Calculated properties

* the aqueous reaction HF + Sn(OH)(CH3)2(OSn(OH)2(CH3)) → SnF(OH)(CH3)2 + Sn(OH)3(CH3), undissociated molecules at 1 mol/L in pure water, no explicit solvent: ωB97M-V/SMD//B3LYP-D4 (remark: checked against only a few measurements; the continuum hydrates HF too weakly) ΔG_rxn at 25 °C -50.5 kJ mol⁻¹, electronic energy of reaction -29.8 kJ mol⁻¹
* the aqueous reaction C6H16Si4 (SMILES C1[SiH]2C[SiH]3C[SiH]1C[SiH](C2)C3) + HF → C6H17FSi4 (SMILES C[SiH]1C[SiH]2C[SiH](F)C[SiH](C1)C2), undissociated molecules at 1 mol/L in pure water, no explicit solvent: ωB97M-V/SMD//B3LYP-D4 (remark: checked against only a few measurements; the continuum hydrates HF too weakly) ΔG_rxn at 25 °C -97.1 kJ mol⁻¹, electronic energy of reaction -130.8 kJ mol⁻¹
* aqueous reaction H4F2N2Si2 (SMILES F[Si]1(F)N[SiH2]N1) + H2O → SiF2(OH)(NHSiH2NH2), pure water as a continuum only, non-dissociated solutes at 1 mol/L: DLPNO-CCSD(T)/CBS//B3LYP-D4 plus ωB97M-V/SMD solvation (remark: checked against only a few measurements) ΔG_rxn at 25 °C -97.1 kJ mol⁻¹
* H2O + TiF3(NH2) reaction yielding NH3 + TiF3(OH) in water, pure water as a continuum only, non-dissociated solutes at 1 mol/L: r2SCAN-D4/SMD//B3LYP-D4 (remark: checked against only a few measurements) ΔG_rxn at 25 °C -56.4 kJ mol⁻¹
* HF + Si(NH2)3(NHSiF3) reaction yielding SiF4 + Si(NH2)4 in water, pure water as a continuum only, non-dissociated solutes at 1 mol/L: ωB97M-V/SMD//B3LYP-D4 (remark: checked against only a few measurements; the continuum hydrates HF too weakly) ΔG_rxn at 25 °C -30.4 kJ mol⁻¹, electronic energy of reaction -21.5 kJ mol⁻¹
* conversion of H2O2 + Zr(OH)3(OZrF2(OH)) to ZrF2(OH)(OOH) + Zr(OH)4 in water, pure water as a continuum only, non-dissociated solutes at 1 mol/L: ωB97M-V/SMD//B3LYP-D4 (remark: checked against only a few measurements) ΔG_rxn at 25 °C 2.7 kJ mol⁻¹, electronic energy of reaction 22.3 kJ mol⁻¹
* NH2OH + GeH(OH)(GeH3)2 reaction yielding GeH(OH)(GeH3)(ONH2) + GeH4 in water, pure water as a continuum only, non-dissociated solutes at 1 mol/L: r2SCAN-D4/SMD//B3LYP-D4 (remark: checked against only a few measurements) ΔG_rxn at 25 °C -8.8 kJ mol⁻¹
* HF + AlCl2(AsH2)(H2O) reaction yielding AsH3 + AlFCl2(H2O) in water, pure water as a continuum only, non-dissociated solutes at 1 mol/L: LC-ωPBE-D3(BJ)/SMD//B3LYP-D4 (remark: checked against only a few measurements; the continuum hydrates HF too weakly) ΔG_rxn at 25 °C -125.2 kJ mol⁻¹
* H2O + Si(SiH3)3(NHSiH3) reaction yielding SiH3(NH2) + Si(OH)(SiH3)3 in water, pure water as a continuum only, non-dissociated solutes at 1 mol/L: DLPNO-CCSD(T)/CBS//B3LYP-D4 plus ωB97M-V/SMD solvation (remark: checked against only a few measurements) ΔG_rxn at 25 °C -23.5 kJ mol⁻¹
* conversion of SiF2(NH2)(N(SiH3)2) and H2O2 into SiF2(NH2)(OOH) and SiH3(NHSiH3) in water, pure water as a continuum only, non-dissociated solutes at 1 mol/L: ωB97M-V/C-PCM//B3LYP-D4 (remark: checked against only a few measurements) ΔG_rxn at 25 °C -15.1 kJ mol⁻¹
* conversion of HF + Si(OH)3(Si(GeH3)2(SiH3)) to SiF(OH)3 + SiH(GeH3)2(SiH3) in water, pure water as a continuum only, non-dissociated solutes at 1 mol/L: ωB97M-V/C-PCM//B3LYP-D4 (remark: checked against only a few measurements) ΔG_rxn at 25 °C -150.6 kJ mol⁻¹
* aqueous reaction HF + Si(OH)3(Si(OH)3) → SiH(OH)3 + SiF(OH)3, pure water as a continuum only, non-dissociated solutes at 1 mol/L: DLPNO-CCSD(T)/CBS//B3LYP-D4 plus ωB97M-V/SMD solvation (remark: checked against only a few measurements; the continuum hydrates HF too weakly) ΔG_rxn at 25 °C -176.5 kJ mol⁻¹
* S(O)2(OH)(OOH) + SiH2(OH)(PH2) reaction yielding H2SO4 + SiH2(OH)(OPH2) in water, pure water as a continuum only, non-dissociated solutes at 1 mol/L: LC-ωPBE-D3(BJ)/SMD//B3LYP-D4 (remark: checked against only a few measurements) ΔG_rxn at 25 °C -415.5 kJ mol⁻¹
* solution-phase reaction SiF3(SiH(SiH3)2) + H2O2 → SiF3(OSiH(SiH3)2) + H2O (solvent: water), pure water as a continuum only, non-dissociated solutes at 1 mol/L: DLPNO-CCSD(T)/CBS//B3LYP-D4 plus ωB97M-V/SMD solvation (remark: checked against only a few measurements) ΔG_rxn at 25 °C -523.6 kJ mol⁻¹
* the aqueous reaction Br2 + Cd(OH)(SeH)(H2O)2 → CdBr(OH)(H2O)2 + SeHBr, undissociated molecules at 1 mol/L in pure water, no explicit solvent: ωB97M-V/SMD//B3LYP-D4 (remark: checked against only a few measurements) ΔG_rxn at 25 °C -114.0 kJ mol⁻¹, electronic energy of reaction -113.8 kJ mol⁻¹
* the aqueous reaction H3PO4 + Sn(OH)3(NHSnF3) → SnF3(OP(O)(OH)2) + Sn(OH)3(NH2), undissociated molecules at 1 mol/L in pure water, no explicit solvent: ωB97M-V/C-PCM//B3LYP-D4 (remark: checked against only a few measurements) ΔG_rxn at 25 °C 11.8 kJ mol⁻¹
* S(O)2(OH)(OOH) + GeH(OH)2(GeH3) reaction yielding H2SO4 + GeH(OH)2(OGeH3) in water, pure water as a continuum only, non-dissociated solutes at 1 mol/L: LC-ωPBE-D3(BJ)/SMD//B3LYP-D4 (remark: checked against only a few measurements) ΔG_rxn at 25 °C -398.4 kJ mol⁻¹
* conversion of Si(OH)3(OSiF(OH)2) and HF into 2 SiF(OH)3 in water, pure water as a continuum only, non-dissociated solutes at 1 mol/L: LC-ωPBE-D3(BJ)/SMD//B3LYP-D4 (remark: checked against only a few measurements; the continuum hydrates HF too weakly) ΔG_rxn at 25 °C -29.4 kJ mol⁻¹
* the aqueous reaction NH2OH + SiF(OH)2(CH2SiH3) → SiH3(CH3) + SiF(OH)2(ONH2), undissociated molecules at 1 mol/L in pure water, no explicit solvent: DLPNO-CCSD(T)/CBS//B3LYP-D4 plus ωB97M-V/SMD solvation (remark: checked against only a few measurements) ΔG_rxn at 25 °C -78.0 kJ mol⁻¹
* the aqueous reaction HCl + GeF2(OH)(OSiH3) → SiH3(OH) + GeF2Cl(OH), undissociated molecules at 1 mol/L in pure water, no explicit solvent: DLPNO-CCSD(T)/CBS//B3LYP-D4 plus ωB97M-V/SMD solvation (remark: checked against only a few measurements) ΔG_rxn at 25 °C -18.8 kJ mol⁻¹
* H2O + GeF2(OH)(OSiH3) reaction yielding SiH3(OH) + GeF2(OH)2 in water, pure water as a continuum only, non-dissociated solutes at 1 mol/L: PBE0-D3(BJ)/SMD//B3LYP-D4 (remark: checked against only a few measurements) ΔG_rxn at 25 °C -6.8 kJ mol⁻¹
* the aqueous reaction HF + TiF3(OSi(OH)3) → Si(OH)4 + TiF4, undissociated molecules at 1 mol/L in pure water, no explicit solvent: PBE0-D3(BJ)/SMD//B3LYP-D4 (remark: checked against only a few measurements; the continuum hydrates HF too weakly) ΔG_rxn at 25 °C -24.3 kJ mol⁻¹
* HF + SiF3(PH2) reaction yielding SiF4 + PH3 in water, pure water as a continuum only, non-dissociated solutes at 1 mol/L: DLPNO-CCSD(T)/CBS//B3LYP-D4 plus ωB97M-V/SMD solvation (remark: checked against only a few measurements; the continuum hydrates HF too weakly) ΔG_rxn at 25 °C -106.9 kJ mol⁻¹
* conversion of HF + SiF3(Ge(SiH3)3) to SiF4 + GeH(SiH3)3 in water, pure water as a continuum only, non-dissociated solutes at 1 mol/L: LC-ωPBE-D3(BJ)/SMD//B3LYP-D4 (remark: checked against only a few measurements; the continuum hydrates HF too weakly) ΔG_rxn at 25 °C -92.3 kJ mol⁻¹
* H3PO4 + Hf(OH)3(OHfF3) reaction yielding P(O)(OH)2(OHfF3) + Hf(OH)4 in water, pure water as a continuum only, non-dissociated solutes at 1 mol/L: LC-ωPBE-D3(BJ)/SMD//B3LYP-D4 (remark: checked against only a few measurements) ΔG_rxn at 25 °C -1.4 kJ mol⁻¹
* the aqueous reaction HF + SiH2(NH2)2 → SiHF(NH2)2 + H2, undissociated molecules at 1 mol/L in pure water, no explicit solvent: r2SCAN-D4/SMD//B3LYP-D4 (remark: checked against only a few measurements; the continuum hydrates HF too weakly) ΔG_rxn at 25 °C -139.0 kJ mol⁻¹
* reaction HF + [SiF3(SiH2BH3)]⁻ → SiF4 + [SiH3(BH3)]⁻ in aqueous solution, pure water as a continuum only, non-dissociated solutes at 1 mol/L: r2SCAN-D4/SMD//B3LYP-D4 (remark: checked against only a few measurements; the continuum hydrates HF too weakly; continuum solvation is poor at so high a charge) ΔG_rxn at 25 °C -109.7 kJ mol⁻¹
* aqueous reaction H3PO4 + Al(OH)2(OAlCl2(H2O))(H2O) → P(O)(OH)2(OAlCl2(H2O)) + Al(OH)3(H2O), pure water as a continuum only, non-dissociated solutes at 1 mol/L: LC-ωPBE-D3(BJ)/SMD//B3LYP-D4 (remark: checked against only a few measurements) ΔG_rxn at 25 °C 8.3 kJ mol⁻¹
* S(O)2(OH)(OOH) + Si(OH)(GeH3)3 reaction yielding H2SO4 + Si(OH)(GeH3)2(OGeH3) in water, pure water as a continuum only, non-dissociated solutes at 1 mol/L: PBE0-D3(BJ)/SMD//B3LYP-D4 (remark: checked against only a few measurements) ΔG_rxn at 25 °C -445.3 kJ mol⁻¹
* Si(CH3)2(OSiH3)(CH2CH2CF3) + HF reaction yielding SiF(CH3)2(CH2CH2CF3) + SiH3(OH) in water, pure water as a continuum only, non-dissociated solutes at 1 mol/L: ωB97M-V/C-PCM//B3LYP-D4 (remark: checked against only a few measurements) ΔG_rxn at 25 °C -29.6 kJ mol⁻¹
* the aqueous reaction H2O + SiF3(OAl(OH)2(H2O)) → SiF3(OH) + Al(OH)3(H2O), undissociated molecules at 1 mol/L in pure water, no explicit solvent: PBE0-D3(BJ)/SMD//B3LYP-D4 (remark: checked against only a few measurements) ΔG_rxn at 25 °C 28.1 kJ mol⁻¹
* conversion of H2O + Sn(OH)(CH3)2(OSn(OH)2(CH3)) to Sn(OH)2(CH3)2 + Sn(OH)3(CH3) in water, pure water as a continuum only, non-dissociated solutes at 1 mol/L: ωB97M-V/SMD//B3LYP-D4 (remark: checked against only a few measurements) ΔG_rxn at 25 °C -6.6 kJ mol⁻¹, electronic energy of reaction 23.7 kJ mol⁻¹